First-principles data

| compound | symmetry | system | theory | mean density of states in a window of roughly ±0.2 eV centred on EF [states/eV per atom] |
|---|---|---|---|---|
| Nb6MoCr | I4/mmm, tetragonal | (100) slab, d_slab = 11.3 Å | optPBE-vdW | 1.115 |
| Mg4PdZn2 | - | (0001) film, slab thickness of about 7 Å, indexed in the ordered cell, Mg atoms nearest the surface replaced with Li | HSE | 0.421 |